bare Cu(111), one impact of a neutral 25 eV O atom, incident along the normal, on a line that passes 0.71 Å from Cu at the top and 1.90 Å from Cu at the top, slab at 0 K, at the moment of the greatest force on the projectile; r²SCAN (remark: not checked against measurements; one trajectory, not a mean); potential energy V (zero for the slab at rest with the projectile far away): 10.30 eV
wurtzite-type AlN with iron substituted on 25% of the cation sites, 0 GPa, Al₃₆Fe₁₂N₄₈ quasirandom supercell, single configuration, one polar domain; HSE (remark: not checked against measurements; an electronic state is unsure); elastic tensor component C11: 365 GPa; elastic tensor component C12: 145 GPa; elastic tensor component C13: 122 GPa; elastic tensor component C33: 339 GPa; elastic tensor component C44: 105 GPa
shorted capacitor of wurtzite Al0.67Sc0.33N (0001) on Pt(111) and under W-ended WN(0001), 8 cation planes thick, ordered alloy with zigzag chains of the rarer cation, fcc Pt and NiAs-type WN strained to fit the film, abrupt single-domain model; r2SCAN+rVV10 (remark: not checked against measurements; such voltages were far off in lab checks, mostly with the wrong sign); built-in bias V_bi (TE minus BE electron barrier, D = 0): -0.86 V
amorphous Ga-Zn-O with Ga:Zn = 1:2, O atom (bonded to 2 Ga and 1 Zn; 2.78 Å from the defect) at an O vacancy holding two H (charge 0; as two H on metals; the missing O was bonded to 2 Ga and 1 Zn; nearest metals Zn at 1.7 Å, Ga at 2.3 Å, Ga at 2.3 Å, Zn at 3.4 Å and Ga at 3.4 Å); r²SCAN (remark: such values missed their lab check; a learned potential made the glass); ¹⁷O quadrupole coupling constant (C_Q): 4.94 MHz; quadrupolar asymmetry: 0.63
Si₀.₅Ge₀.₅(100)-2×1 passivated with one hydrogen atom per dimer atom, recoil ejection of GeH from the surface, GeH with 3 Ge-Si bonds to the surface given 9.832 eV of translational energy straight out along the normal, its Ge starting 1.49 Å under the highest atom, single run in a 1.22 nm² cell at 0 K; r2SCAN molecular dynamics; out-of-plane translational kinetic energy of the GeH group at time 113.13 fs: 1.30 eV; out-of-plane translational kinetic energy of the GeH group at time 141.83 fs: 0.97 eV; out-of-plane translational kinetic energy of the GeH group at time 176.63 fs: 0.65 eV
stepped V(110) surface with a single Mn adatom at a close-packed step; transition-state theory on r2SCAN+rVV10 with PBEsol's prefactor (remark: this method missed its lab check on barriers; the program warned about an electronic state; functionals disagree on its spin); step-down hop rate per path at 25 °C: 0.00015 s⁻¹; step-down hop rate per path at 100 °C: 0.37 s⁻¹; step-down hop rate per path at 250 °C: 2800 s⁻¹; step-down hop rate per path at 400 °C: 400000 s⁻¹
Sb₂Te₃ (antimony(III) telluride), Sb knock-on, tetradymite structure, 6-fold coordinated by Te, 140-atom supercell at 0 K, r2SCAN+rVV10 lattice constants, recoil ~3° from [101̄0] and 42° from a bond direction, impact parameter 2.1 Å with the Te atom 2.4 Å ahead, single trajectory at 9.95 eV recoil energy; r2SCAN molecular dynamics; PE at 77.86 fs, referenced to the perfect lattice: 3.89 eV; PE at 119.68 fs, referenced to the perfect lattice: 5.53 eV; PE at 170.38 fs, referenced to the perfect lattice: 5.94 eV; PE at 260.38 fs, referenced to the perfect lattice: 7.30 eV; PE at 387.88 fs, referenced to the perfect lattice: 5.75 eV; PE at 575.38 fs, referenced to the perfect lattice: 5.74 eV
β-PbF2(111), reaction Pb* + PMe3(g) → Pb(PMe3)* at a top Pb atom (originally bonded to 7 F), 1.35 nm² cell; rev-vdW-DF2//r2SCAN+rVV10 (remark: not checked against measurements); reaction energy of the ligand's uptake: -0.64 eV
homogeneous gas-phase protolytic reaction between Ga(C₂H₅)₃ and CH₃SH producing Ga(C₂H₅)₂(CH₃S) and C₂H₆; r2SCAN-D4//ωB97X-D3(BJ); ΔH_rxn at 298 K: -122.5 kJ/mol
gaseous MgCp(vinyl), name: (cyclopentadienyl)(vinyl)magnesium; ωB97X-D3(BJ); min. Mg-C distance (centre to ligand): 2.066 Å; longest centre–ligand distance r_max(Mg–C): 2.316 Å; θ(C-Mg-Cp): 178 degrees
ZnO (zinc oxide), substitutional Ce on the Zn site, charge state +2, free-carrier scattering neglected, defect concentration 1 × 10²⁰ cm⁻³, directionally averaged; r2SCAN + T-matrix and Boltzmann transport (remark: this method missed its lab check on dopants that give free carriers); lattice thermal conductivity at 300 K with defect scattering from the mass difference only: 36.7 W/m·K
monoclinic zirconium dioxide, complex formed by substitutional Sc on the Zr site and interstitial H, charge -1, spin 1/2, about C1 symmetry, nucleus: O with 4 Zr at 2.14 to 2.29 Å, 2.21 Å from the atom with the most spin; r2SCAN on HSE06 geometries (remark: this charge is never the stable one; in a test radical the isotropic part was over 25% off the all-electron value); isotropic hyperfine parameter a for ¹⁷O: -3.10 MHz; axial component of the ¹⁷O hyperfine tensor, (A∥ − A_iso)/2: -5.65 MHz
a shorted capacitor of polar (Pca21) Hf0.5Zr0.5O2 (001) between NbN(001) electrodes, 8 cation planes thick, ordered alloy, rock-salt NbN strained to fit the film, abrupt single-domain model, polarization counted from cubic fluorite; RPBE on r2SCAN+rVV10 geometries (remark: the same calculation in HSE06 missed its lab check; the electrode is strained by up to 6.6%; the film became distorted at an interface); electron injection barrier at the electrode from which the polarization points away: 2.11 eV; electron barrier Φ_e at the interface with positive bound polarization charge: 1.00 eV; p-type Schottky barrier with polarisation pointing away from the interface: 2.04 eV
wet-etch step in which aqueous F⁻ breaks the Ti-O bond of the TiO₂ cluster model Ti(OH)₂F-OTi(OH)₃, 3 additional explicit water molecules, 1 M etchant, pathway in which the metal first binds the incoming group; ωB97M-V/C-PCM//B3LYP-D4 (remark: this method missed its lab check; includes the metal's uptake of water; the metal may hold too few waters; forms with a further bridge, which can be much lower, were left out); ΔG of the reactant complex vs. separated reactants (25 °C): -23.3 kJ/mol; Gibbs free energy change at 25 °C from the separated reactants to transition state 1 (Ti-F bond-forming step): -9.3 kJ/mol; ΔG(separated reactants → Int2) at 25 °C, with the bond still intact and a new ligand other than water on the metal: -35.6 kJ/mol
wurtzite ZnO with Li on 4.17% of the cation sites and compensating vacancies on 2.08% of the O sites, stress-free, one quasi-random Zn46Li2O47 cell; r²SCAN (remark: not checked against measurements); ε_⊥^S (static, E ⊥ c): 8.61; static dielectric constant along c at fixed strain: 9.53
Mo(110)–monoclinic HfO₂(010)–Mo(110) junction with O added at an areal density of 5.6 nm⁻², Mo atom (bonded to 2 O at 2.06 to 2.09 Å and 9 Mo at 2.64 to 3.48 Å; bonded to the added O; in the electrode's outer plane) at interstitial O (1.5 Å outside the electrode's outer plane) in a stack; PBEsol ΔSCF on r2SCAN geometries (remark: atoms' shifts narrowly missed their lab check; one small model of the interface); Mo 3d5/2 BE (vs. E_F, calibrated to one measured line): 228.32 eV; Mo 3d binding energy shift with respect to the average peak position within the electrode without the defect: 0.14 eV; initial-state component of the Mo 3d binding-energy shift, referenced to the average peak position inside the electrode in the defect-free structure: 0.30 eV; Mo 3d CLS, final-state part (ref. electrode interior mean, no defect): -0.16 eV
ClF₃ on amorphous HfO₂ with fluorine at 6.7 per nm², adsorbed as the whole molecule, 0.84 per square nanometre; r2SCAN+rVV10 (remark: partly dissociated, with a bond stretched by over 18%; one small patch, and a learned potential made the glass; the surface is metastable, as it has a lower form; at best metastable, as a reacted form is lower in r2SCAN+rVV10); min. d(F–Hf), adsorbate F to surface Hf: 2.14 Å; min. d(Cl–O), adsorbate Cl to surface O: 2.05 Å; maximum change in Cl–F bond length upon adsorption: 0.334 Å
V at the Ru(0001)/β-Si₃N₄(0001) coincidence interface, Γ = 1/1.58 atoms/nm², 25:3 interface supercell, twisted by 30°, Si₃N₄ lattice strained 2.6% and 2.6%; RPBE (remark: the same calculation in r2SCAN missed its lab check; an idealized interface, with no sites tried inside the Si3N4; the fracture surfaces are metastable; includes a transfer of charge that parted faces wouldn't have); free-surface minus interface segregation energy per solute atom (Rice-Wang, negative = embrittling), with the solute on the Si₃N₄ fracture surface: 0.62 eV
amorphous Ga-Zn oxide (Ga:Zn = 1:5), Zn atom (bonded to 4 O at 1.92 to 2.06 Å), defect-free, quenched sample 4; LAK on r2SCAN geometries (remark: such values missed their lab check; a learned potential made the glass); ⁶⁷Zn quadrupolar coupling constant C_Q: -13.6 MHz
the reaction HCOOH* → HCO* + OH* on Ru(0001) precovered with 1.3 (Cp) per nm², 1.59 nm² cell; rev-vdW-DF2 (remark: this method missed its lab check on clean surfaces' barriers); activation energy (E_a) relative to the adsorbed reactant state: 0.21 eV
Ga at the coincidence interface of Cu(111) with bcc Ta(110), one solute atom per 0.78 nm², matched at 14:10 surface cells, rotated by 10.2°, Ta strained by 3.1% and -2.7%; r²SCAN (remark: not checked against measurements; an idealized interface, with no sites tried inside the Ta; the conductor would break within itself first); ΔE_seg (free surface) for a solute moving from a bulk Cu substitutional site onto the Cu fracture surface, negative if bound: -0.47 eV
α-quartz SiO₂(0001) at a coverage of 9.7 F nm⁻², etch step (*O)SiF3 + H(g) → *O• + SiHF3(g) (H• breaking the last Si-O back bond, from the Si side; once the site has reacted with 1 HF), 1.44 nm² slab model; transition-state theory on r2SCAN+rVV10 (remark: this method missed its lab check on barriers; a lower path may exist; semilocal DFT tends to lower or remove radicals' barriers); log10 of the elementary-step rate per free surface site in s⁻¹ from the gas at p = 1 Torr and T = 25 °C: -31.0; log10 of the elementary-step rate per free surface site in s⁻¹ from the gas at p = 1 Torr and T = 250 °C: -15.5; log10 of the elementary-step rate per free surface site in s⁻¹ from the gas at p = 1 Torr and T = 600 °C: -7.3
bixbyite In2O3 [Ia-3], N on O's site next to a vacancy of In, charge +1, spin 1/2, on the In site with 6 O at a mean 2.19 Å, about C1 symmetry, nucleus: N with 2 O at 1.36 to 1.37 Å, part of the defect and with the most spin; HSE (remark: this charge is never the stable one); site-projected net spin of p character (PAW sphere): 0.513 electrons
hydrogen interstitial (H_i) in amorphous Sn-Zn oxide with Sn:Zn = 1:1, charge: 0, H–Sn bond: 2.21 Å, nearest O to H: 2.22 Å; r²SCAN (remark: a learned potential made the glass); net atomic charge of H from Bader analysis: -0.08 e